DFT results

Compound; System; Method; Lattice constant a [Å]; Lattice constant b [Å]; Mean distance to the nearest neighbour [Å]; Height between the outermost atoms [Å]; Shortest distance from Bi to its first shell of neighbours [Å]; Longest distance from Bi to its first shell of neighbours [Å]
BiSbSeTe2; two-dimensional crystal; DFT-PBEsol; 4.208; 7.307; 2.972; 7.131; 3.029; 3.056